Calculated properties

- H_i in a-In$_{2}$O$_{3}$, 180-atom sample no. 5: DD-PBE0 + transition-state theory with r²SCAN prefactors (remark: a learned potential made the glass; the activation energy is too high, to judge by measurements) log10 of the defect's diffusivity in cm²/s (charge +1, at 100 °C) -18.7, log10 of the defect's diffusivity in cm²/s (charge +1, at 200 °C) -15.0, log10 of the defect's diffusivity in cm²/s (charge +1, at 300 °C) -12.5, log10 of the defect's diffusivity in cm²/s (charge +1, at 400 °C) -10.8
- vacant O site in amorphous InGaZnO$_{4}$ (270 K/ps quench), 168-atom sample no. 6: DD-PBE0 + transition-state theory with r²SCAN prefactors (remark: a learned potential made the glass; not checked against measurements) log10 of the defect's diffusivity in cm²/s (charge +2, at 100 °C) -18.9, log10 of the defect's diffusivity in cm²/s (charge +2, at 200 °C) -15.1, log10 of the defect's diffusivity in cm²/s (charge +2, at 300 °C) -12.7, log10 of the defect's diffusivity in cm²/s (charge +2, at 400 °C) -11.0
- V_O in a-In-Ga-O (In:Ga = 1:1), 180-atom sample no. 2: DD-PBE0 + transition-state theory with r²SCAN prefactors (remark: a learned potential made the glass; not checked against measurements; corrected for the glass's own relaxation) log10 of the defect's diffusivity in cm²/s (at 100 °C, Fermi level at the conduction band minimum, with trapping at charge 0) -22.9, log10 of the defect's diffusivity in cm²/s (at 200 °C, Fermi level at the conduction band minimum, with trapping at charge 0) -18.2, log10 of the defect's diffusivity in cm²/s (at 300 °C, Fermi level at the conduction band minimum, with trapping at charge 0) -15.2, log10 of the defect's diffusivity in cm²/s (at 400 °C, Fermi level at the conduction band minimum, with trapping at charge 0) -13.0
- interstitial hydrogen in amorphous gallium zinc oxide (Ga:Zn = 5:1), mean over samples: HISS + transition-state theory with r²SCAN prefactors (remark: a learned potential made the glass; the activation energy is too high, to judge by measurements) log10 of the defect's diffusivity in cm²/s (charge +1, at 100 °C) -20.9, log10 of the defect's diffusivity in cm²/s (charge +1, at 200 °C) -16.7, log10 of the defect's diffusivity in cm²/s (charge +1, at 300 °C) -14.0, log10 of the defect's diffusivity in cm²/s (charge +1, at 400 °C) -12.1
- V_O in a-In-Ga-Zn-O (In:Ga:Zn = 1:4:1), 174-atom sample no. 8: r²SCAN + transition-state theory (remark: a learned potential made the glass; not checked against measurements) log10 of the defect's diffusivity in cm²/s (charge +2, at 100 °C) -16.1, log10 of the defect's diffusivity in cm²/s (charge +2, at 200 °C) -13.1, log10 of the defect's diffusivity in cm²/s (charge +2, at 300 °C) -11.1, log10 of the defect's diffusivity in cm²/s (charge +2, at 400 °C) -9.7
- interstitial hydrogen in amorphous gallium zinc oxide (Ga:Zn = 2:1), 168-atom sample no. 5: HSE06 + transition-state theory with r²SCAN prefactors (remark: a learned potential made the glass; the activation energy is too high, to judge by measurements) log10 of the defect's diffusivity in cm²/s (at 100 °C, Fermi level at the conduction band minimum, with trapping at charge -1) -25.1, log10 of the defect's diffusivity in cm²/s (at 200 °C, Fermi level at the conduction band minimum, with trapping at charge -1) -20.0, log10 of the defect's diffusivity in cm²/s (at 300 °C, Fermi level at the conduction band minimum, with trapping at charge -1) -16.7, log10 of the defect's diffusivity in cm²/s (at 400 °C, Fermi level at the conduction band minimum, with trapping at charge -1) -14.4
- an O vacancy in amorphous In-Ga-Zn oxide (In:Ga:Zn = 1:1:4), 156-atom sample no. 4: HISS + transition-state theory with r²SCAN prefactors (remark: a learned potential made the glass; not checked against measurements) log10 of the defect's diffusivity in cm²/s (charge +2, at 100 °C) -25.0, log10 of the defect's diffusivity in cm²/s (charge +2, at 200 °C) -19.8, log10 of the defect's diffusivity in cm²/s (charge +2, at 300 °C) -16.4, log10 of the defect's diffusivity in cm²/s (charge +2, at 400 °C) -14.0
- V_O in a-In-Ga-Zn-O (In:Ga:Zn = 1:1:2), 162-atom sample no. 8: HSE06 (relaxed in HSE06) + transition-state theory with r²SCAN prefactors (remark: a learned potential made the glass; not checked against measurements; corrected for the glass's own relaxation) log10 of the defect's diffusivity in cm²/s (charge +2, at 100 °C) -15.7, log10 of the defect's diffusivity in cm²/s (charge +2, at 200 °C) -12.8, log10 of the defect's diffusivity in cm²/s (charge +2, at 300 °C) -11.0, log10 of the defect's diffusivity in cm²/s (charge +2, at 400 °C) -9.7
- H_i in a-Ga$_{2}$O$_{3}$, 180-atom sample no. 2: DD-PBE0 + transition-state theory with r²SCAN prefactors (remark: a learned potential made the glass; the activation energy is too high, to judge by measurements) log10 of the defect's diffusivity in cm²/s (charge +1, at 100 °C) -18.0, log10 of the defect's diffusivity in cm²/s (charge +1, at 200 °C) -14.4, log10 of the defect's diffusivity in cm²/s (charge +1, at 300 °C) -12.1, log10 of the defect's diffusivity in cm²/s (charge +1, at 400 °C) -10.5
- interstitial hydrogen in amorphous indium zinc oxide (In:Zn = 1:1), 162-atom sample no. 1: HSE06 + transition-state theory with r²SCAN prefactors (remark: a learned potential made the glass; the activation energy is too high, to judge by measurements) log10 of the defect's diffusivity in cm²/s (charge +1, at 100 °C) -16.2, log10 of the defect's diffusivity in cm²/s (charge +1, at 200 °C) -13.1, log10 of the defect's diffusivity in cm²/s (charge +1, at 300 °C) -11.1, log10 of the defect's diffusivity in cm²/s (charge +1, at 400 °C) -9.8
- H_i defect in amorphous In-Ga-Zn oxide, cation ratio In:Ga:Zn = 2:2:1, 168-atom sample no. 4: HSE06 (relaxed in HSE06) + transition-state theory with r²SCAN prefactors (remark: a learned potential made the glass; the activation energy is too high, to judge by measurements) log10 of the defect's diffusivity in cm²/s (charge +1, at 100 °C) -18.6, log10 of the defect's diffusivity in cm²/s (charge +1, at 200 °C) -15.1, log10 of the defect's diffusivity in cm²/s (charge +1, at 300 °C) -12.9, log10 of the defect's diffusivity in cm²/s (charge +1, at 400 °C) -11.3
- H_i defect in amorphous In-Ga-Zn oxide, cation ratio In:Ga:Zn = 4:1:1, 174-atom sample no. 5: DD-PBE0 + transition-state theory with r²SCAN prefactors (remark: a learned potential made the glass; the activation energy is too high, to judge by measurements) log10 of the defect's diffusivity in cm²/s (charge +1, at 100 °C) -19.7, log10 of the defect's diffusivity in cm²/s (charge +1, at 200 °C) -16.1, log10 of the defect's diffusivity in cm²/s (charge +1, at 300 °C) -13.7, log10 of the defect's diffusivity in cm²/s (charge +1, at 400 °C) -11.9
- interstitial H in amorphous In-Ga oxide (In:Ga = 1:5), 180-atom sample no. 5: DD-PBE0 + transition-state theory with r²SCAN prefactors (remark: a learned potential made the glass; the activation energy is too high, to judge by measurements) log10 of the defect's diffusivity in cm²/s (charge +1, at 100 °C) -18.4, log10 of the defect's diffusivity in cm²/s (charge +1, at 200 °C) -14.7, log10 of the defect's diffusivity in cm²/s (charge +1, at 300 °C) -12.3, log10 of the defect's diffusivity in cm²/s (charge +1, at 400 °C) -10.7
- H_i defect in amorphous In-Ga-Zn oxide, cation ratio In:Ga:Zn = 3:2:1, 174-atom sample no. 8: HSE06 (relaxed in HSE06) + transition-state theory with r²SCAN prefactors (remark: a learned potential made the glass; the activation energy is too high, to judge by measurements) log10 of the defect's diffusivity in cm²/s (charge +1, at 100 °C) -15.7, log10 of the defect's diffusivity in cm²/s (charge +1, at 200 °C) -12.8, log10 of the defect's diffusivity in cm²/s (charge +1, at 300 °C) -10.9, log10 of the defect's diffusivity in cm²/s (charge +1, at 400 °C) -9.6
- interstitial hydrogen in amorphous gallium zinc oxide (Ga:Zn = 1:2), 156-atom sample no. 5: DD-PBE0 + transition-state theory with r²SCAN prefactors (remark: a learned potential made the glass; the activation energy is too high, to judge by measurements) log10 of the defect's diffusivity in cm²/s (charge +1, at 100 °C) -20.5, log10 of the defect's diffusivity in cm²/s (charge +1, at 200 °C) -16.6, log10 of the defect's diffusivity in cm²/s (charge +1, at 300 °C) -14.0, log10 of the defect's diffusivity in cm²/s (charge +1, at 400 °C) -12.1
- V_O in a-In-Ga-O (In:Ga = 2:1), 180-atom sample no. 6: HISS + transition-state theory with r²SCAN prefactors (remark: a learned potential made the glass; not checked against measurements; the highest saddle's energy is only estimated; corrected for the glass's own relaxation) log10 of the defect's diffusivity in cm²/s (charge +2, at 100 °C) -24.8, log10 of the defect's diffusivity in cm²/s (charge +2, at 200 °C) -19.7, log10 of the defect's diffusivity in cm²/s (charge +2, at 300 °C) -16.4, log10 of the defect's diffusivity in cm²/s (charge +2, at 400 °C) -14.1